Simulation summary

compound; space group; method; result
Mg5CdZn4Sn2; I4/mmm; r2SCAN+rVV10; enthalpy of formation -0.03 eV atom⁻¹
K₂SnGeTe₄; Fmm2, orthorhombic; DFT-PBEsol; lowest q = 0 optical phonon frequency ν_opt (minus sign if imaginary) 12.07 1/cm
Zr₂GaSb₃ (zirconium gallium antimonide); P4̄m2, tetragonal; DFT-PBEsol; enthalpy of formation -0.65 eV atom⁻¹
TaMoRu4Rh2; P4/mmm; DFT-r2SCAN; "mass density 12.93 g/cc; mean nearest-neighbour (NN) spacing 2.683 Å; a 5.441 Å; lattice parameter c 3.849 Å; average Mo-site bond length (12 nearest neighbors) 2.699 Å"